Simulation summary

crystal	symmetry	theory	energy of formation [eV per atom]
Sb₂Zn	P4₁2₁2	r2SCAN+rVV10	-0.05
BiNb₃NiO₁₃Pb₃	P1	DFT-r2SCAN	-2.12
CuLiO₂	I4/m	r2SCAN+U	-1.18
CoNi₃P₈	R3̄	DFT-r2SCAN	-0.41